gaseous IrF5 (name: iridium pentafluoride) was studied in ωB97X-D3(BJ), where its length of the shortest bond between central Ir and ligand F equals 1.821 Å, its longest Ir–F distance from the central atom to a ligand equals 1.880 Å, its smallest F–Ir–F bond angle equals 90 degrees and its maximum F-Ir-F angle equals 177 degrees.